Simulation summary

Mg2RhAl3 in R-3m, rhombohedral; rev-vdW-DF2; volume 16.8 Å^3/atom
IrCu3 in Pmmm; DFT (r2SCAN); volume 12.3 Å^3/atom
Hf2TiSSe5 in Cm, monoclinic, at a pressure of 6 GPa; r2SCAN+D3(BJ)-ATM; DOS within ~0.2 eV of E_F 0.107 states/eV per atom
Cu2O in Pn-3m, +1.5% shear strain between [110] and [001]; PET-OMat-S+D3(BJ) (machine-learned potential); energy difference ΔE with respect to the unstrained lattice 0.037 meV atom⁻¹; shearing stress 0.065 GPa
HfTiS2Se2 in P1, triclinic; HSE06+D3(BJ); calculated E_g 0.49 eV
BaSrBi2S5 in Cm, monoclinic, +2.4% shear, axes [100] and [010]; DFT (r2SCAN); calculated E_g 1.69 eV
BaAg2Cl8 in I422, tetragonal; DFT (PBEsol) (remark: doubtful); total (electronic + ionic) dielectric constant 7.2
Hf2TiNbN4 in P3m1, trigonal; DFT (PBEsol) (remark: without LO-TO splitting); top zone-centre optical mode 674 cm^-1